Calculated properties

## K2 Mo2 O7 (#2)
r2SCAN+rVV10 results
bulk modulus K: 37 GPa

## ErThCo (P21/m), (001) surface, no spin
r2SCAN results
surface energy σ: 0.68 J/m2

## Ba1 Gd1 Sb1 (#139)
r2SCAN results
maximum local magnetic moment: 7.57 Bohr magnetons
saturation magnetic polarisation Js: 0.87 T
modulus of the electron spin polarization P(EF): 53 %
energetic preference for ferromagnetism over the lowest-lying alternative ordering: 11 meV per magnetic atom

## A-site-ordered perovskite DyCu3Mn4O12
r2SCAN results
remark: 4f moments left out
magnetic moment per atom: 0.50 μB/atom

## Mn1 Rh4 Zn3 (#47)
r2SCAN results
heat of formation: -0.44 eV per atom

## Ag2 S3 Si1 (#9)
PBEsol, with HSE06's band energies results
acoustic-phonon resistivity share ρac/ρ for electrons (nearest 5%): 5 %
electron momentum relaxation time: 37 fs
mobility of electrons along the most favourable axis, calculated with full matrix elements: 310 cm²/Vs
n-type Seebeck coefficient magnitude predicted by that model for 10¹⁸ carriers/cm³: 290 μV/K
m*_DOS (electrons, HSE06 bands): 0.24 m_0
weighted electron mobility μ(m*_DOS/me)^(3/2): 31 cm²/Vs

## Ca2BeN2 (P21/c)
r2SCAN results
theoretical density: 2.98 g/cc
energy relative to the most stable decomposition products: 86 meV per atom
cohesive energy: 4.58 eV per atom

## Ca2 Cd1 O4 Sr1 (#166)
HSE06 results
theoretical energy gap: 4.01 eV